Computed values

Formula, Space group, Theory, Remark, Result
In4Y3, "R-3, rhombohedral", r2SCAN, "metallic, and in good metals electrons carry most of the heat", bulk/shear modulus ratio 2.90; longitudinal sound velocity 3.67 km s⁻¹; shear-wave speed cs 1.78 km s⁻¹; mean sound speed 2.01 km s⁻¹; Debye temperature θD 201 K; minimal lattice thermal conductivity (k_min) 0.46 W m⁻¹ K⁻¹
C8H14N2O2, "P-1, triclinic", HSE06, -, calculated minimum direct energy gap 4.30 eV; calculated band-gap energy (incl. SOC) 4.27 eV
KTlZnF6, P-31c, r²SCAN shifted to the HSE06 gap, -, real part of the refractive index at 589 nm with the electric field perpendicular to c 1.49; RI at 589 nm (along c) 1.45
SrGeO4H2, I-42d, r2SCAN, -, absolute value of eQV_zz/h at the germanium nucleus 4.93 MHz; highest nuclear quadrupole resonance frequency of germanium 0.821 MHz; principal EFG component Vzz at the O site 8.13 ×10²¹ V/m²; (Vxx − Vyy)/Vzz at the O site 0.83; absolute value of eQV_zz/h at the oxygen nucleus 5.03 MHz; highest nuclear quadrupole resonance frequency of oxygen 1.37 MHz